Calculated properties

hexagonal rubidium magnesium trichloride (RbMgCl3) (space group #194) by r²SCAN+rVV10 shifted to the HSE06 gap → direct-transition absorption onset at α = 1 × 10⁴ cm⁻¹ 6.86 eV, calculated absorption onset relative to the band gap 0.42 eV, direct-transition absorption onset at α = 10 × 10⁴ cm⁻¹ 7.64 eV, absorption coefficient at 589 nm from direct transitions 0.00 per μm, photovoltaic efficiency limit of a 0.5 μm film from direct optical transitions 0.0 %
C10H13BiCl2O2 (space group P-1) by r²SCAN shifted to the HSE06 gap with spin–orbit coupling → direct-transition absorption onset at α = 1 × 10⁴ cm⁻¹ 4.00 eV, calculated absorption onset relative to the band gap 0.08 eV, direct-transition absorption onset at α = 10 × 10⁴ cm⁻¹ 4.24 eV, absorption coefficient at 589 nm from direct transitions 0.00 per μm, photovoltaic efficiency limit of a 0.5 μm film from direct optical transitions 0.0 %
vaterite calcium carbonate (space group #15) by r²SCAN shifted to the HSE06 gap → direct-transition absorption onset at α = 1 × 10⁴ cm⁻¹ 7.33 eV, calculated absorption onset relative to the band gap 0.26 eV, direct-transition absorption onset at α = 10 × 10⁴ cm⁻¹ 8.34 eV, absorption coefficient at 589 nm from direct transitions 0.00 per μm, photovoltaic efficiency limit of a 0.5 μm film from direct optical transitions 0.0 %
Cr4O(PO4)2 (space group P21/c) by r²SCAN+U shifted to the HSE06 gap → direct-transition absorption onset at α = 1 × 10⁴ cm⁻¹ 3.52 eV, calculated absorption onset relative to the band gap 0.04 eV, direct-transition absorption onset at α = 10 × 10⁴ cm⁻¹ 3.80 eV, absorption coefficient at 589 nm from direct transitions 0.00 per μm, photovoltaic efficiency limit of a 0.5 μm film from direct optical transitions 1.2 %
monoclinic Sn2OF5 (space group #12) by r²SCAN shifted to the HSE06 gap → direct-transition absorption onset at α = 1 × 10⁴ cm⁻¹ 3.94 eV, calculated absorption onset relative to the band gap 0.62 eV, direct-transition absorption onset at α = 10 × 10⁴ cm⁻¹ 4.47 eV, absorption coefficient at 589 nm from direct transitions 0.00 per μm, photovoltaic efficiency limit of a 0.5 μm film from direct optical transitions 0.0 %
triclinic CrBiGeO5 (space group #2) by r²SCAN+U shifted to the HSE06 gap → direct-transition absorption onset at α = 1 × 10⁴ cm⁻¹ 3.72 eV, calculated absorption onset relative to the band gap 0.44 eV, direct-transition absorption onset at α = 10 × 10⁴ cm⁻¹ 5.00 eV, absorption coefficient at 589 nm from direct transitions 0.00 per μm, photovoltaic efficiency limit of a 0.5 μm film from direct optical transitions 0.6 %
trigonal DyYO2CN2 (space group #156) by r²SCAN shifted to the HSE06 gap (remark: 4f levels left out) → direct-transition absorption onset at α = 1 × 10⁴ cm⁻¹ 5.96 eV, calculated absorption onset relative to the band gap 0.76 eV, direct-transition absorption onset at α = 10 × 10⁴ cm⁻¹ 6.28 eV, absorption coefficient at 589 nm from direct transitions 0.00 per μm, photovoltaic efficiency limit of a 0.5 μm film from direct optical transitions 0.0 %
monoclinic C10H6Br2Cl4CuN2 (space group #15) by r²SCAN+rVV10 shifted to the HSE06 gap → direct-transition absorption onset at α = 1 × 10⁴ cm⁻¹ 3.03 eV, calculated absorption onset relative to the band gap 0.01 eV, direct-transition absorption onset at α = 10 × 10⁴ cm⁻¹ 4.23 eV, absorption coefficient at 589 nm from direct transitions 0.00 per μm, photovoltaic efficiency limit of a 0.5 μm film from direct optical transitions 3.2 %
MgSc2HfO6 (space group R3) by r²SCAN shifted to the HSE06 gap → direct-transition absorption onset at α = 1 × 10⁴ cm⁻¹ 6.45 eV, calculated absorption onset relative to the band gap 0.07 eV, direct-transition absorption onset at α = 10 × 10⁴ cm⁻¹ 6.51 eV, absorption coefficient at 589 nm from direct transitions 0.00 per μm, photovoltaic efficiency limit of a 0.5 μm film from direct optical transitions 0.0 %
monoclinic YKGeS4 (space group #4) by r²SCAN+rVV10 shifted to the HSE06 gap → direct-transition absorption onset at α = 1 × 10⁴ cm⁻¹ 3.67 eV, calculated absorption onset relative to the band gap 0.21 eV, direct-transition absorption onset at α = 10 × 10⁴ cm⁻¹ 4.22 eV, absorption coefficient at 589 nm from direct transitions 0.00 per μm, photovoltaic efficiency limit of a 0.5 μm film from direct optical transitions 0.7 %
C20H40CuN6O8 (space group P-1) by r²SCAN+rVV10 shifted to the HSE06 gap → direct-transition absorption onset at α = 1 × 10⁴ cm⁻¹ 6.19 eV, calculated absorption onset relative to the band gap 2.15 eV, direct-transition absorption onset at α = 10 × 10⁴ cm⁻¹ 6.53 eV, absorption coefficient at 589 nm from direct transitions 0.00 per μm, photovoltaic efficiency limit of a 0.5 μm film from direct optical transitions 0.0 %
trigonal SnTbCsI6 (space group #149) by r²SCAN+rVV10 shifted to the HSE06 gap (remark: 4f levels left out) → direct-transition absorption onset at α = 1 × 10⁴ cm⁻¹ 3.43 eV, calculated absorption onset relative to the band gap 0.00 eV, direct-transition absorption onset at α = 10 × 10⁴ cm⁻¹ 3.51 eV, absorption coefficient at 589 nm from direct transitions 0.00 per μm, photovoltaic efficiency limit of a 0.5 μm film from direct optical transitions 1.5 %
trigonal Ni2CdK3F9 (space group #164) by r²SCAN+U shifted to the HSE06 gap → direct-transition absorption onset at α = 1 × 10⁴ cm⁻¹ 6.17 eV, calculated absorption onset relative to the band gap 0.25 eV, direct-transition absorption onset at α = 10 × 10⁴ cm⁻¹ 6.54 eV, absorption coefficient at 589 nm from direct transitions 0.00 per μm, photovoltaic efficiency limit of a 0.5 μm film from direct optical transitions 0.0 %
orthorhombic Sn3SbF9 (space group #57) by r²SCAN shifted to the HSE06 gap → direct-transition absorption onset at α = 1 × 10⁴ cm⁻¹ 4.92 eV, calculated absorption onset relative to the band gap 0.40 eV, direct-transition absorption onset at α = 10 × 10⁴ cm⁻¹ 5.03 eV, absorption coefficient at 589 nm from direct transitions 0.00 per μm, photovoltaic efficiency limit of a 0.5 μm film from direct optical transitions 0.0 %
trigonal Sr2TeAt2 (space group #164) by r²SCAN shifted to the HSE06 gap with spin–orbit coupling → direct-transition absorption onset at α = 1 × 10⁴ cm⁻¹ 3.15 eV, calculated absorption onset relative to the band gap 0.52 eV, direct-transition absorption onset at α = 10 × 10⁴ cm⁻¹ 3.36 eV, absorption coefficient at 589 nm from direct transitions 0.00 per μm, photovoltaic efficiency limit of a 0.5 μm film from direct optical transitions 2.7 %
Ruddlesden–Popper Al2Dy2SrO7 by r²SCAN shifted to the HSE06 gap (remark: 4f levels left out) → direct-transition absorption onset at α = 1 × 10⁴ cm⁻¹ 6.67 eV, calculated absorption onset relative to the band gap 1.15 eV, direct-transition absorption onset at α = 10 × 10⁴ cm⁻¹ 7.11 eV, absorption coefficient at 589 nm from direct transitions 0.00 per μm, photovoltaic efficiency limit of a 0.5 μm film from direct optical transitions 0.0 %